{"compound": "CaCu3Si2", "space_group": "C2/m, #12", "method": "DFT (r2SCAN)", "formation energy [eV per atom]": -0.30}
{"compound": "Ga7Ir4La3", "space_group": "C2/m, #12", "method": "DFT (r2SCAN)", "formation energy [eV per atom]": -0.74}